Simulation summary

Task: estimate the r2SCAN+rVV10 shifted to the HSE06 gap result for K3Pm2YSe6 [C2/m].
Answer: static refractive index n(0) 2.28, ε_inf 5.21, index of refraction n for 589 nm light 2.43, long-wavelength birefringence 0.130, birefringence value (Δn) at λ = 589 nm 0.181 and constringence 10

Task: estimate the r2SCAN+rVV10 shifted to the HSE06 gap result for ZnGa2Te4 [#121].
Answer: static refractive index n(0) 3.00, ε_inf 9.03, index of refraction n for 589 nm light 3.48, long-wavelength birefringence 0.036, birefringence value (Δn) at λ = 589 nm 0.040 and lowest photon energy with direct absorption coefficient α_dir ≥ 1 μm⁻¹ 1.48 eV

Task: estimate the r2SCAN shifted to the HSE06 gap result for ScGeSbO6 [#102].
Answer: static refractive index n(0) 1.96, ε_inf 3.86, index of refraction n for 589 nm light 2.00, long-wavelength birefringence 0.097, birefringence value (Δn) at λ = 589 nm 0.100 and constringence 40

Task: estimate the r2SCAN+U shifted to the HSE06 gap result for Ba4Fe3MoO12 [P4/mmm].
Answer: static refractive index n(0) 2.64, ε_inf 6.98, index of refraction n for 589 nm light 2.35, long-wavelength birefringence 0.310, birefringence value (Δn) at λ = 589 nm 0.322 and lowest photon energy with direct absorption coefficient α_dir ≥ 1 μm⁻¹ 1.41 eV